First-principles data

Within RPBE//rev-vdW-DF2, SiH4 adsorbed on the (110) face of molybdenum with an existing adlayer of 2.3 acac/nm² (1.75 nm² cell, acac: acetylacetonate) (remark: the same calculation in rev-vdW-DF2 missed its lab check on clean surfaces; an adsorbed state may be short-lived; it may split as it lands; the layer has a lower arrangement that the search missed; the clean surface's cell may differ in width) is found to have a change in adsorption energy relative to the clean surface (positive = weaker binding) of 0.56 eV.